First-principles data

r²SCAN+rVV10 predicts that HF/MgO(100) (2.8 molecules nm⁻² adsorbed on the clean surface) (1.41 nm² cell) (remark: a rebuilt layer, which a real surface needn't reach; from a provisional projection) has a mean H-O ICOHP for added hydrogen bonded to 1 O of -9.63 eV and a mean H-O bond order (ICOBI) for added H bonded to 1 O of 0.76.

ωB97M-V/SMD//B3LYP-D4 gives the intermediate in the aqueous cleavage of the Si-O bond of Si(NH2)3-OSiH3 (a cluster model of silicon oxynitride) by F⁻ (3 further explicit waters, etchant at 1 mol/L, associative path; at this point: adduct) a Wiberg bond index of the Si–O bond to the leaving group of 0.52, an IAO atomic charge at the Si centre of 1.79 e, an IAO partial charge of the leaving oxygen atom of -1.05 e and a bond order (Wiberg) of the new Si–F linkage of 0.43.

PBEsol on HSE06 geometries gives interstitial As in Si (charge 0, spin 1/2, about Cs symmetry, nucleus: Si with 4 Si at 2.32 to 2.36 Å, 4.72 Å from the atom with the most spin, mean of 2 alike) (remark: the isotropic part lacks core polarization) an isotropic HFCC of ²⁹Si of -40.5 MHz and a ²⁹Si dipolar hyperfine coupling T (A∥ = a_iso + 2T) of -3.58 MHz.

r²SCAN+rVV10 gives one CH4 molecule in regular-density glassy SiO2 (structure created by bond switching) (at one cell's lowest site, centred 2.83 Å from the nearest atom of the undisturbed glass, closest contact H to O 2.39 Å, at rest) (remark: the glass is a bond-switching model) a harmonic wavenumber ν̃ of the 7th highest guest mode in a rigid glass matrix of 1330 cm⁻¹, a harmonic wavenumber ν̃ of the 8th highest guest mode in a rigid glass matrix of 1320 cm⁻¹, a harmonic wavenumber ν̃ of the 9th highest guest mode in a rigid glass matrix of 1310 cm⁻¹, a harmonic wavenumber ν̃ of the 10th highest guest mode in a rigid glass matrix of 320 cm⁻¹, a harmonic wavenumber ν̃ of the 11th highest guest mode in a rigid glass matrix of 240 cm⁻¹ and a harmonic wavenumber ν̃ of the 12th highest guest mode in a rigid glass matrix of 200 cm⁻¹.

PBE0-D3(BJ) predicts that the gas-phase reaction Hf(nPr)(OMe)3 → Hf(OMe)3 + nPr (remark: not checked against measurements) has a ΔH_diss(298 K) of the bond of 288.3 kJ/mol and an entropy of reaction at 298 K and 1 bar of 216 J/(mol K).

HSE06 on r²SCAN+rVV10 geometries predicts that AlN:In (8.33 cat%), layered hexagonal structure with the layers fixed flat (clamped to the wurtzite phase's (0001) plane at -1% biaxial strain, one quasi-random Al44In4N48 cell) (remark: this method missed its lab check) has a theoretical band-gap energy (counting any defect levels) of 4.29 eV.

HISS gives an N vacancy near the interface of SiO2 on Si3N4 (1.1 Å into the amorphous SiO2 from interface 1, at a site bonded to 3 Si, Fermi level at the VBM of amorphous Si3N4, against N2 molecules) (remark: one site in one model; the defect moves or rebonds away from this site; not converged with the cell's size; not checked against measurements) a formation energy, charge state +1 of 0.40 eV.

rev-vdW-DF2 gives CH2OH(ads) on CoAl(110) with Al/Co termination an adsorbate O–H bond length of 0.98 Å.

r²SCAN+rVV10 predicts that an F atom (in ClF, which has no bond to the surface; bonded to Cl; accepting an H bond from O) of reacted ClF3 (split into ClF2 (on Hf) and F (on Hf)) on hydroxylated m-HfO2(-111) slab with 2.3 singly coordinated and 2.3 bridge-bonded OH groups per nm² of surface (coverage 0.76 per nm²) (remark: other products may be lower) has a length of the F–Cl bond of 1.70 Å, a H···acceptor distance of the hydrogen bond accepted from O of 2.10 Å and a z coordinate relative to the highest non-hydrogen atom of the slab without adsorbate of 2.0 Å.

r²SCAN+rVV10 gives one Co atom on free-standing pristine monolayer h-BN, at 6% biaxial tension (remark: not checked against measurements; assumes that the spin changes freely) an Eb for penetration through the sheet, from the landing site of 2.05 eV.

r²SCAN predicts that Hf0.5Zr0.5O2 (polar orthorhombic Pca2₁) doped with Sc on 6.25% of the cation sublattice and charge-balanced by vacancies on 1.56% of O sites ((001) film at +3% biaxial strain, one quasi-random Hf15Zr15Sc2O63 cell, uniform polarization reversal with oxygen crossing the cation planes, through Pbcm) (remark: the same calculation in r2SCAN+rVV10 missed its lab check; real films switch at far lower fields) has a forward intrinsic coercive field (maximum-slope estimate from the switching path) of 17.2 MV/cm and a backward-switching intrinsic Ec, from the steepest gradient of the energy–polarization path of 16.8 MV/cm.

r²SCAN+rVV10 predicts that Sb-substituted Pbca ZrO2 (antipolar orthorhombic), Sb/(all cations) = 18.8%, compensating O vacancy site fraction = 4.69% (stress-free, one quasi-random Zr26Sb6O61 cell) (remark: not checked against measurements; a more distorted form of the stress-free antipolar phase is lower) has an energy relative to the polar orthorhombic Pca2_1 phase of 23.5 meV per formula unit.

r²SCAN+rVV10 on rev-vdW-DF2 geometries gives one zirconium atom on an unsupported, defect-free monolayer of 1H-TaS2 (remark: not checked against measurements; noisy, as this method makes the sheet falsely magnetic) an Eb for penetration through the sheet, from the landing site of 4.20 eV.

r²SCAN+rVV10 predicts that HfO2 in the polar orthorhombic Pca2_1 structure with Y replacing 6.25% and Si replacing 3.12% of the cations, charge-balanced by vacancies on 1.56% of the O sites (stress-free, one quasi-random Hf29Y2SiO63 cell) has an effective coordination of Y atoms of 6.7, a mean Y bond length of 2.257 Å, an effective coordination of Hf atoms of 6.6, a mean Hf bond length of 2.125 Å, an effective coordination of Si atoms of 4.0 and a mean Si bond length of 1.678 Å.

PBEsol ΔSCF on HSE06 geometries gives a Zr atom (bonded to 7 O at 1.97 to 2.54 Å; 2.2 Å from the defect's centre; 1.3 Å into the orthorhombic Hf0.5Zr0.5O2 from the interface) at an O vacancy (charge +2; 0.4 Å into the orthorhombic Hf0.5Zr0.5O2 from the interface) in a stack of Hf0.5Zr0.5O2 (orthorhombic, (100) orientation) on SiO2 (amorphous) (remark: atoms' shifts narrowly missed their lab check; one small model of the interface; the alloy is an ordered stand-in; atoms move off their sites) a ΔEB(Zr 3d) relative to the same atom in the defect-free system of 0.62 eV, a Zr 3d ΔBE, initial-state part (with defect minus without, same atom) of 0.68 eV and a screening part of the defect-induced Zr 3d core-level shift (same atom, with vs. without the defect) of -0.06 eV.

LC-ωPBE-D3(BJ)/SMD//B3LYP-D4 predicts that the aqueous cleavage of the Si-N bond of Si(NH2)2F-NH2 (a cluster model of silicon nitride) by F⁻ (3 further explicit waters, etchant at 1 mol/L, associative path) (remark: this method missed its lab check; the change with temperature is unreliable; ωB97M-V's Si-N barriers are far below those from measured etch rates) has a log10 of the pseudo-first-order Eyring rate constant per bond in s⁻¹ at 80 °C and 1 mol/L etchant of -1.0.

r²SCAN gives an interstitial Ga impurity in hydrogenated silicon carbonitride dielectric (amorphous SiCN:H, [H] = 21 at.%) (charge 0, mean over cells) (remark: the glass is a bond-switching model; the guest binds to a flaw of the glass in some cells) a Bader charge of Ga at the start of migration of 0.97 e, a net spin moment at the initial site of the migration path of 1 μB, a minimum Ga–neighbour separation at the beginning of the migration path of 1.98 Å and a glass strain energy at the initial minimum of the migration path of 2.50 eV.

PBEsol ΔSCF on r²SCAN+rVV10 geometries predicts that a C atom (bonded to H, 2 C and Hf; one of 5 alike) of intact adsorbed HfCp(NMe2)3 on bare CoSi2(111), ending in a Si-Co-Si trilayer (coverage 0.91 per nm²) (remark: its lab check passed, but had no case like this; the hole is probably overscreened in this small cell; a charge-transfer final state, so the main line may lie higher) has a C 1s binding energy (referenced to the Fermi level, calibrated to one measured line) of 285.22 eV.

r²SCAN predicts that amorphous In-Ga-Zn oxide (In:Ga:Zn = 2:1:1) (defect-free) (remark: such values missed their lab check, which had only other elements; a learned potential made the glass) has a mean absolute C_Q(¹¹⁵In), avg. of 7 quenched samples of 199 MHz, a smallest site-averaged ¹¹⁵In C_Q magnitude among 7 quenched models of 184 MHz, a mean ¹¹⁵In NQCC magnitude (C_Q, highest of 7 quenched configurations) of 209 MHz and a scatter (1σ) of the mean size of the quadrupole coupling C_Q of ¹¹⁵In (over 7 quenched samples) of 8 MHz.

PBE0-D3(BJ)//ωB97X-D3(BJ) gives the reaction SiF(NCO)(g) → SiF(g) + NCO(g) (remark: not checked against measurements) a bond dissociation energy at 0 K of 4.86 eV.

r²SCAN gives a-In-Zn-O (In:Zn = 2:1) containing an Cl_i defect (Fermi level at the conduction band minimum, against ½Cl2) (remark: a learned potential made the glass; not checked against measurements) a formation energy standard deviation among defect sites, charge -1 of 0.35 eV.

r²SCAN+rVV10 gives HfO2 (polar orthorhombic Pca2₁) doped with Ca on 3.12% of the cation sublattice and charge-balanced by vacancies on 1.56% of O sites ((111) film at 0% biaxial strain, one quasi-random Hf31CaO63 cell, uniform polarization reversal with oxygen crossing the cation planes, through Pbcm) (remark: this method missed its lab check; real films switch at far lower fields) a forward intrinsic coercive field (maximum-slope estimate from the switching path) of 19.5 MV/cm and a backward-switching intrinsic Ec, from the steepest gradient of the energy–polarization path of 18.3 MV/cm.

LDA gives monoclinic (P21/c) Hf0.5Zr0.5O2 with Ge on 6.25% of the cation sites (clamped to the polar phase's (111) plane at +3% biaxial strain, in its own lowest orientation, one quasi-random Hf15Zr15Ge2O64 cell) (remark: not checked against measurements) an average low-frequency dielectric constant at constant strain of 19.9, a static permittivity normal to the film at fixed strain, with its long axis at about 55° to the film's normal, its twofold axis at about 55° to the film's normal and the normal within its obtuse angle of 19.7, an average ion-clamped dielectric constant ε∞ of 5.25, a smallest principal static relative permittivity, strain-clamped of 16.3, an intermediate principal low-frequency dielectric constant at constant strain, ionic plus electronic of 20.7 and a highest principal component of the static clamped-strain permittivity of 22.7.

r²SCAN predicts that a Zn atom (bonded to 4 O; 2.42 Å from the defect) at interstitial H (charge -1; as H on metal; nearest metals In at 1.9 Å, Zn at 1.9 Å, Zn at 2.4 Å, In at 2.5 Å and Ga at 3.2 Å) in non-crystalline In–Ga–Zn oxide with [In]:[Ga]:[Zn] = 5:1:6 (remark: not checked against measurements; a learned potential made the glass; usually not the lowest form at this charge; without the cell's charged background, about 0.2 eV higher per unit of positive charge; with the core hole its sign may differ) has an initial-state Zn 1s binding energy relative to the average for zinc in the defect-free film of 0.01 eV and an initial-state zinc 1s core-electron binding energy minus that of the same atom without the defect of 0.01 eV.